DFT results

Compound, Case, Method, Remark, O K-edge NEXAFS onset shift referenced to the same atom without the defect [eV], O K-edge NEXAFS centroid shift referenced to the same atom without the defect [eV]
InGaZnO4 in the amorphous state, "O atom (neighbours Zn at 1.88 Å (which has 3 O), Zn at 1.98 Å (4 O), Zn at 2.05 Å (4 O), Zn at 2.12 Å (4 O); 2.34 Å from the defect) at an O vacancy (charge +2; the missing O was bonded to 2 In and 2 Zn; nearest metals Zn at 2.2 Å, In at 2.3 Å, In at 2.4 Å, Zn at 2.5 Å and Zn at 3.4 Å)", r2SCAN with half a core hole, such values missed their lab check; a learned potential made the glass, -0.35, -0.48